Computed values

We ran r2SCAN+U+rVV10 on K2VBr4 [Cmmm] and found that its mean Bader atomic volume of potassium is 21.6 Å^3, its mean Bader atomic volume of vanadium is 13.0 Å^3 and its mean Bader atomic volume of bromine is 38.8 Å^3.